Tl$_{3}$Ra (P6$_{3}$/mmc, no. 194)
functional: DFT (r2SCAN)
plasma frequency: 3.57 eV
root-mean-square Fermi velocity: 5.52 ×10⁵ m/s
ρ·λ: 22.8 ×10⁻¹⁶ Ω m²
lowest Drude plasma frequency: 2.69 eV
largest principal plasma frequency: 4.87 eV
figure of merit ρλ along the optimal transport axis: 13.7 ×10⁻¹⁶ Ω m²

Al$_{3}$Au$_{2}$PdHf$_{3}$ (P$\bar{6}$2m, no. 189)
functional: DFT (r2SCAN)
volume-normalised absorption cross-section of a small spherical particle in water over 400–700 nm: 13 μm²/μm³
volume-normalised absorption cross-section of a small spherical particle in water over 700–1350 nm: 4.5 μm²/μm³

ZnAgBaSb$_{2}$ (I$\bar{4}$m2, no. 119)
functional: r2SCAN+rVV10
volume-normalised absorption cross-section of a small spherical particle in water over 400–700 nm: 11 μm²/μm³
volume-normalised absorption cross-section of a small spherical particle in water over 700–1350 nm: 7.5 μm²/μm³

GaPd$_{5}$Y (P4/mmm, no. 123)
functional: DFT (r2SCAN)
main component V$_{zz}$ of the EFG tensor at Y: -1.06 ×10²¹ V/m²
(V$_{xx}$ − V$_{yy}$)/V$_{zz}$ at the Y site: 0.00
main component V$_{zz}$ of the EFG tensor at Ga: -1.25 ×10²¹ V/m²
(V$_{xx}$ − V$_{yy}$)/V$_{zz}$ at the Ga site: 0.00
magnitude of C$_{Q}$(Ga): 5.17 MHz
max. NQR freq. (Ga): 2.59 MHz

Al$_{6}$Cu$_{5}$Rh (Cmmm, no. 65)
functional: DFT (r2SCAN)
V/N: 12.9 A^3/atom

Y4Fe4Al (C2/m)
functional: DFT (r2SCAN)
worst-axis resistivity scaling figure of merit ρ$_{0}$ × λ: 71.9 ×10⁻¹⁶ Ω m²

In$_{2}$PdSc$_{6}$ (P$\bar{6}$2m, no. 189)
functional: DFT (r2SCAN)
V/N: 22.8 A^3/atom

Pt$_{5}$Pd$_{2}$V (Pbam, no. 55)
functional: DFT (r2SCAN)
electron occupation of the 3d subshell per vanadium atom: 3.7
E$_{F}$-referenced center of mass of the occupied V 3d partial DOS: -2.40 eV
electron occupation of the 4d subshell per palladium atom: 9.2
E$_{F}$-referenced center of mass of the occupied Pd 4d partial DOS: -3.20 eV
electron occupation of the 5d subshell per platinum atom: 8.9
E$_{F}$-referenced center of mass of the occupied Pt 5d partial DOS: -3.43 eV